First-principles data

Crystal; Symmetry; Case; Method; Remark; Result
rhombohedral indium sulfide (In2S3); R-3c; Fe(In) center, 1 out of 16; GGA-PBEsol; doubtful: two programs disagree under PBEsol; "net μ_spin per cell 5 Bohr magnetons; maximum atom-resolved spin moment 3.571 Bohr magnetons"
CaInCl3; Cmcm; neutral Cl vacancy (site 2 of 2), 30-atom cell; r²SCAN; -; "net μ_spin per cell 1 Bohr magnetons; maximum atom-resolved spin moment 0.146 Bohr magnetons"
triclinic Ba2LaRuO6; P-1; Lu(Ba) center, 1 out of 6; r²SCAN; not the ground state; net μ_spin per cell 8 Bohr magnetons
GaS; R-3m; Li substituting for S, 1 in 14; rev-vdW-DF2; doubtful: the moment doesn't fit the electron count, so bands are partly filled on this k-mesh; "net μ_spin per cell 0.777 Bohr magnetons; maximum atom-resolved spin moment 0.071 Bohr magnetons"
rhombohedral magnesium telluride (MgTe); R3m; As(Te) center (site 1 of 3), 1 out of 21; GGA-PBEsol; doubtful; "net μ_spin per cell 0.263 Bohr magnetons; maximum atom-resolved spin moment 0.073 Bohr magnetons"
rhombohedral PbReF6; R-3; neutral F(i) center, cell size N_atoms = 32; r²SCAN; -; "net μ_spin per cell 11 Bohr magnetons; maximum atom-resolved spin moment 1.633 Bohr magnetons"
orthorhombic cesium peroxide (CsO); Cmce; P(O) center, 1 out of 16; LDA; -; "net μ_spin per cell 1 Bohr magnetons; maximum atom-resolved spin moment 0.690 Bohr magnetons"
monoclinic Mg2Zn2Se3Te; Cm; Sb(Se) center (next to 1 Mg and 3 Zn), 1 out of 12; EV93; -; "net μ_spin per cell 0.992 Bohr magnetons; maximum atom-resolved spin moment 0.239 Bohr magnetons"
hafnon (hafnium silicate); -; Ir(Hf) center, 1 out of 8; r2SCAN+D3(BJ); -; "net μ_spin per cell 1 Bohr magnetons; maximum atom-resolved spin moment 0.540 Bohr magnetons"
monoclinic Li5ReO6; C2/m; Ni(Li) center (site 1 of 3), 1 out of 20; r²SCAN; -; "net μ_spin per cell 1 Bohr magnetons; maximum atom-resolved spin moment 1.620 Bohr magnetons"
ilmenite-type magnesium metagermanate; R-3; Co(Mg) center, 12.5% Co-doped; MVS; -; "net μ_spin per cell 2.993 Bohr magnetons; maximum atom-resolved spin moment 2.715 Bohr magnetons"
monoclinic Na2SrThTe4; P2/m; Sb(Te) center (next to 3 Na, 1 Sr and 2 Th), 1 out of 16; r2SCAN+D3(BJ)-ATM; -; "net μ_spin per cell 1 Bohr magnetons; maximum atom-resolved spin moment 0.460 Bohr magnetons"